DFT results

When MnPt (#123) is calculated with PBE (remark: doubtful), the formation energy is -0.5 eV/atom.
When AlZn (#65) is calculated with r2SCAN (remark: doubtful: it includes the strain energy of another functional's geometry), the formation energy is 0.1 eV/atom.
When Al₄Cu₂IrNi (#47) is calculated with PET-OMat-S (machine-learned potential), the formation energy is -0.5 eV/atom.
When Ni8CO (P4/mmm) (spins ferromagnetic) is calculated with r2SCAN (remark: doubtful), the formation energy is 0.1 eV/atom.
When Cu2ScAlO4 (P-3m1) is calculated with r2SCAN+rVV10, the formation energy is -2.4 eV/atom.
We ran PET-OMat-S (machine-learned potential) on Zn8S3Se3Te2 (P3m1) and found that its formation energy is -0.6 eV/atom.
We ran optB88-vdW on ordered Sc₀.₈In₀.₂N (#87) (remark: doubtful: it includes the strain energy of another functional's geometry) and found that its formation energy is -1.8 eV/atom.
We ran optB86b-vdW on AlN₈Sc₅Y₂ (#21) and found that its formation energy is -1.9 eV/atom.
When FP₂RbW (#123) is calculated with optB86b-vdW, the formation energy is -0.6 eV/atom.
When Ta2CrSi6 (C222) is calculated with PBE, the formation energy is -0.4 eV/atom.
We ran PET-OMat-S (machine-learned potential) on As₂Pd₂Sr (#129) and found that its formation energy is -0.8 eV/atom.
We ran LDA on Co6AgNi (P-6m2) (remark: doubtful: it includes the strain energy of another functional's geometry) and found that its formation energy is 0.2 eV/atom.
We ran MACE-MPA-0 (machine-learned potential) on CaMg₄Sc (#216) and found that its formation energy is 0.0 eV/atom.
We ran r2SCAN on GeNb (#225) and found that its formation energy is -0.1 eV/atom.
When Ga₅N₆Sc (#8) is calculated with PBE (remark: doubtful: it includes the strain energy of another functional's geometry), the formation energy is -0.6 eV/atom.
We ran PBE on HfMg₂O₆Sn (#123) and found that its formation energy is -2.1 eV/atom.